Simulation summary

## Rh2In2Sn (P-3m1)
vdW-DF3-opt1 results
ΔHf: -0.4 eV per atom

## K2CaSnSe4 (P2/m, no. 10)
optPBE-vdW results
ΔHf: -1.2 eV per atom

## KHgF3 (Pm-3m, no. 221)
DFT (PBEsol) results
ΔHf: -1.9 eV per atom

## PbCdSTe (R3m, no. 160)
r2SCAN meta-GGA results
ΔHf: -0.5 eV per atom

## GaAg3 (P6_3/mmc, no. 194)
SevenNet-l3i5 (machine-learned potential) results
ΔHf: 0.0 eV per atom

## MnPtPdNi (P2/m)
MACE-MPA-0 (machine-learned potential) results
ΔHf: -0.2 eV per atom

## InAu2Sb (P2_1/m, no. 11)
DFT (PBEsol) results
ΔHf: -0.1 eV per atom

## NiAgAl2 (Imm2, no. 44)
DFT (PBEsol) results
ΔHf: -0.2 eV per atom

## Ga3BNAs3 (Cm, no. 8)
DFT (PBEsol) results
ΔHf: -0.1 eV per atom

## NiIr2Si2 (P-3m1)
TM results
ΔHf: -0.6 eV per atom

## Y2CuAl (P4/mmm, no. 123)
DFT (PBEsol) results
ΔHf: -0.3 eV per atom

## ordered Ga0.5Al0.5As0.5Sb0.5 (Pmc2_1, no. 26)
r2SCAN meta-GGA results
ΔHf: -0.4 eV per atom

## Fr3RbAg4 (Pmmm, no. 47)
PET-MAD-S 1.6 (machine-learned potential) results
ΔHf: 0.2 eV per atom

## ZrTa3 (Fm-3m)
SevenNet-l3i5 (machine-learned potential) results
ΔHf: 0.1 eV per atom

## PbMgSeTe (Pmn2_1, no. 31)
PET-OMat-S (machine-learned potential) results
ΔHf: -0.7 eV per atom

## Ti2Ta3Nb3 (Immm)
DFT (PBEsol) results
ΔHf: 0.0 eV per atom

## TaAsSe (P4/nmm, no. 129)
mBEEF results
ΔHf: -0.1 eV per atom

## KTlCdHfS4 (I222, no. 23)
SCAN results
remark: doubtful: it includes the strain energy of another functional's geometry
ΔHf: -1.2 eV per atom

## AuSn4Sb (R-3m, no. 166)
HSE06 hybrid DFT results
ΔHf: 0.1 eV per atom

## CoPd4 (I4/m), spins ferromagnetic
r2SCAN meta-GGA results
remark: doubtful: it includes the strain energy of another functional's geometry
ΔHf: 0.0 eV per atom

## TiIrRhIn (I-4m2)
r2SCAN+SOC results
remark: doubtful: it includes the strain energy of another functional's geometry
ΔHf: -0.7 eV per atom

## ordered Y2Si0.5Ge0.5Te (Cmmm, no. 65)
SCAN results
remark: doubtful: it includes the strain energy of another functional's geometry
ΔHf: -1.2 eV per atom

## Co2NiCuAl4 (Pmm2, no. 25)
MACE-MPA-0 (machine-learned potential) results
ΔHf: -0.5 eV per atom

## Ge8SiC7 (P3m1, no. 156)
r2SCAN meta-GGA results
remark: doubtful: it includes the strain energy of another functional's geometry
ΔHf: 0.8 eV per atom

## CsCl-type LaIn
BEEF-vdW results
ΔHf: -0.5 eV per atom

## PtSn4 (P3_121, no. 152)
rev-vdW-DF2 results
remark: doubtful: it includes the strain energy of another functional's geometry
ΔHf: -0.3 eV per atom

## TiCr3C2N2 (C2/m)
rMS-RPBEl results
remark: doubtful: it includes the strain energy of another functional's geometry
ΔHf: -0.3 eV per atom

## Nb6AgPd3 (Amm2, no. 38)
PET-OMat-S (machine-learned potential) results
ΔHf: -0.2 eV per atom

## CaFe5 (P6/mmm, no. 191)
SCAN results
remark: doubtful: it includes the strain energy of another functional's geometry
ΔHf: 0.2 eV per atom

## ordered NbW0.5Mo0.5 (P4/mmm, no. 123)
HSE06 hybrid DFT results
remark: doubtful: it includes the strain energy of another functional's geometry
ΔHf: -0.1 eV per atom

## ordered Ge0.375Si0.625C (P3m1, no. 156)
OFR2 results
remark: doubtful: it includes the strain energy of another functional's geometry
ΔHf: 0.5 eV per atom

## HAlSO5 (C2/c, no. 15)
MACE-MPA-0 (machine-learned potential) results
ΔHf: -2.0 eV per atom